Simulation summary

We ran MS1 on LaZnAl2Ge in I4mm (remark: doubtful: it includes the strain energy of another functional's geometry) and found that its formation energy is -0.49 eV/atom. We ran DFT-PBEsol on Sc2ZnSe in Cmcm, No. 63 and found that its formation energy is -1.01 eV/atom. We ran DFT-r2SCAN on VPdAu in Pmmn (2 + 2 superlattice) and found that its formation energy is -0.15 eV/atom. We ran DFT-r2SCAN on PtZn3 in I4/mmm, No. 139 and found that its formation energy is -0.43 eV/atom.